Calculations on iridium cobalt germanide (IrCoGe) (P4/nmm) with r2SCAN yield a spin polarization around the Fermi energy of -65.49 % and a maximum site-projected spin moment of 1.581 μ_B.

Calculations on europium silver arsenide (EuAgAs) (P63/mmc) with PBEsol yield a spin polarization around the Fermi energy of 97.06 % and a maximum site-projected spin moment of 6.582 μ_B.

With TASK, we obtain for Ti2ZnCdMg4 (P4/mmm) (1 + 1 superlattice) (remark: not the ground state) a spin polarization around the Fermi energy of -20.96 % and a maximum site-projected spin moment of 1.521 μ_B.

Calculations on Fe3Co2Ir2Cu intermetallic (P4mm) (1:1 superlattice) with PBEsol yield a spin polarization around the Fermi energy of -6.75 % and a maximum site-projected spin moment of 2.796 μ_B.

Calculations on Hf4MnFe3 intermetallic (P4/mmm) with BEEF-vdW yield a spin polarization around the Fermi energy of -14.87 % and a maximum site-projected spin moment of 0.360 μ_B.

With r2SCAN+D3(BJ), we obtain for TiHfI5Br (Cm) (1:1 superlattice) (remark: doubtful: the k-mesh, or the interpolation on it, may be too coarse) a spin polarization around the Fermi energy of 52.67 % and a maximum site-projected spin moment of 0.745 μ_B.

With OFR2, we obtain for SmBiO2Br2 (P4mm) (1 + 1 superlattice) a spin polarization around the Fermi energy of 97.77 % and a maximum site-projected spin moment of 4.841 μ_B.